Computed values

Formula	System	Method	Remark	Doping-induced shift of the lowest level of the split conduction band edge [eV]	Spectral weight of the lowest level of the split conduction band edge [%]	Doping-induced energy shift of the second level from the bottom of the split CB edge manifold [eV]	Spectral weight of the second-lowest level formed by splitting of the conduction band edge E<sub>c</sub> [%]	Energy shift due to doping of the third-lowest-lying level of the split conduction band bottom [eV]	Spectral weight of the third-lowest level into which the conduction band edge splits [%]
N-doped 2H-MoS<sub>2</sub> (P63/mmc, 6.25% of S sites substituted, 2.3×10²¹ cm⁻³)	layered bulk, neutral dopants in a periodic supercell, undoped r2SCAN+rVV10 lattice parameters, without SOC	TASK on r2SCAN+rVV10 geometries	not checked against measurements; its carriers are neither clearly free nor bound	0.060	40	0.156	23	0.260	20